Simulation summary

Ti2CSn MAX phase, biaxially strained by +1.6% in the ordered crystal's own (0001) plane / r2SCAN / density of states within about 0.4 eV of the Fermi energy 0.469 states/eV per atom
Fe2SSe in P4mm, sheet, 1 layer / rev-vdW-DF2 / density of states within about 0.2 eV of the Fermi energy 0.614 states/eV per atom